When CuAgPS4 (I-4) (ε_biax = +0.75% in the (001) plane) is calculated with PBEsol, the strain-induced change in total energy is 0.183 meV atom⁻¹ and the mean in-plane normal stress in the tension-positive convention is 0.277 GPa.